DFT results

CNC(CH₂)NC adsorbed on Ru(0001) already carrying 7.9 CH adsorbates per square nanometre, 1.02 nm² cell; rev-vdW-DF2 (remark: the layer rearranges into a lower form than its reference; the layer has a lower arrangement that the search missed); net Bader charge on the adsorbate -1.21 e; work function change on adsorption 0.01 eV; highest harmonic wavenumber of the adsorbate 3104 cm-1